DFT results

* an isolated pair of neutral C and Kr atoms, lowest electronic state found, positive if the Kr end is positive: scalar-relativistic r2SCAN permanent dipole moment (PDM) at R = 0.4 Å -0.22 D, permanent dipole moment (PDM) at R = 0.45 Å -0.83 D, permanent dipole moment (PDM) at R = 0.5 Å -1.29 D, permanent dipole moment (PDM) at R = 0.6 Å -1.89 D, permanent dipole moment (PDM) at R = 0.7 Å 0.73 D, permanent dipole moment (PDM) at R = 0.8 Å 1.57 D
* an isolated pair of neutral H and Hf atoms, lowest electronic state found, positive if the Hf end is positive: scalar-relativistic r2SCAN permanent dipole moment (PDM) at R = 0.7 Å 0.52 D, permanent dipole moment (PDM) at R = 0.8 Å 0.69 D, permanent dipole moment (PDM) at R = 0.9 Å 0.78 D, permanent dipole moment (PDM) at R = 1 Å 0.80 D, permanent dipole moment (PDM) at R = 1.1 Å 0.78 D, permanent dipole moment (PDM) at R = 1.2 Å 0.74 D
* pair of neutral Ti and V atoms in vacuum, lowest electronic state found, positive if the V end is positive: scalar-relativistic r2SCAN permanent dipole moment (PDM) at R = 1.8 Å -0.57 D
* gaseous AsH: PBE0-D3(BJ) total dipole moment 0.14 D, HOMO energy level -6.99 eV, theoretical ε$_{LUMO}$ − ε$_{HOMO}$ 4.14 eV, zero-point vibrational energy 12.9 kJ mol⁻¹, standard entropy S° at 298 K 208 J/(mol K), harmonic vibrational frequency of the most intense IR band 2162 1/cm
* gaseous Ge2H6, name: digermane: ωB97M-V without VV10//ωB97X-D3(BJ) permanent electric dipole moment 0.00 D
* pair of neutral Sr and Ru atoms in vacuum, lowest electronic state found, positive if the Ru end is positive: scalar-relativistic r2SCAN (remark: the basis may hold a barely bound electron too tightly) permanent dipole moment (PDM) at R = 0.4 Å 1.25 D
* an isolated pair of neutral Y and Xe atoms, lowest electronic state found, positive if the Xe end is positive: scalar-relativistic r2SCAN permanent dipole moment (PDM) at R = 0.8 Å 0.84 D, permanent dipole moment (PDM) at R = 0.9 Å 1.52 D, permanent dipole moment (PDM) at R = 1 Å 2.08 D, permanent dipole moment (PDM) at R = 1.1 Å 1.92 D, permanent dipole moment (PDM) at R = 1.2 Å 1.10 D, permanent dipole moment (PDM) at R = 1.3 Å 0.96 D
* gaseous C2H8GeO (SMILES CO[CH2][GeH3]), from the crystal with space group Pna21, 8 formula units per primitive cell, hypothetical packing copied from the Si analogue: rev-vdW-DF2 dipole moment magnitude 1.50 D, average Ge–C bond length 1.971 Å